Simulation summary

In5ZnCa (P4/mmm, #123), Hf atom occupying a Ca lattice site, 1 in every 4 substituted by r²SCAN+SOC => density of states within about 0.4 eV of the Fermi energy 0.373 states/eV per atom
AlGa2In3N6 (P2, #3), O atom occupying a N lattice site (next to 2 Ga and 2 In), 1 in every 12 substituted by HSE => calculated width of the largest electronic gap close to E_F 1.409 eV, calculated E_LUMO − E_HOMO 0.000 eV
Ti2Si3C5 (Cm, #8) by GGA-PBEsol (remark: doubtful) => electron band mass 1.08 m₀
Ti2MgC (R-3m, #166) by r²SCAN => a 3.089 Å, lattice parameter c 22.30 Å, density 3.571 g/cm3, average distance from each atom to its closest neighbor 2.353 Å, shortest interatomic contact 2.107 Å